First-principles data

Task: estimate the r2SCAN + SOC result for mobile electrons in alpha-lead(IV) oxide in Pbcn (remark: The undoped crystal's own electrons and holes change the coefficient by 10 μV/K or more up to 10¹⁹ per cm³ at 300 K, up to 10¹⁹ at 600 K and up to 10²⁰ at 900 K, and the second set's often at heavier doping and lower temperature too. Those values hang on the overlap, and on giving electrons and holes the same relaxation time. r2SCAN can close a real gap).
Answer: Seebeck coefficient S at T = 900 K and doping concentration 1e+18 cm⁻³ -64 uV/K, Seebeck coefficient S at T = 900 K and doping concentration 1e+19 cm⁻³ -64 uV/K and Seebeck coefficient S at T = 900 K and doping concentration 1e+20 cm⁻³ -61 uV/K